Simulation summary

Compound; Symmetry; Case; Functional; Remark; Energy of substitution [eV]
Ba2MgP2; No. 72; sulfur atom occupying a phosphorus lattice site, 1 of 12 replaced; HSE06; -; -0.80
TaIrCoAl; No. 99; hafnium atom occupying a tantalum lattice site, 1 of 8 replaced; PET-OMat-S (machine-learned potential); -; -0.34
low-cristobalite aluminum phosphate; -; lead atom occupying an aluminum lattice site, 1 of 4 replaced; r2SCAN; doubtful; 7.03
PbN2S2; No. 19; selenium atom occupying a sulfur lattice site (1-fold site), 1 of 16 replaced; optB86b-vdW; doubtful: it includes the strain energy of another functional's geometry; 0.34
Ta3Al2C; No. 213; silicon atom occupying an aluminum lattice site, 1 of 8 replaced; rSCAN; doubtful: it includes the strain energy of another functional's geometry; 0.37
Ag4Cu3Al; R3m; In substituting for Ag (site 1 of 4), 1 in 16; PBEsol; -; -0.28
CaZr2TeO8; No. 65; chlorine atom occupying an oxygen lattice site (next to 1 Ca, 1 Te and 1 Zr), 1 of 16 replaced; LDA; doubtful: it includes the strain energy of another functional's geometry; 2.87
Na2PdS2; No. 36; oxygen atom occupying a sulfur lattice site (5-fold site), 1 of 20 replaced; PBEsol; -; 0.01